Simulation summary

PET-OMAD-S (machine-learned potential) run on wurtzite MgSe (P63mc, No. 186) finished: relative energy (rocksalt phase = 0) = 47.00 meV per atom
LDA run on LiI (Pm-3m) finished: relative energy (rocksalt phase = 0) = 291.5 meV per atom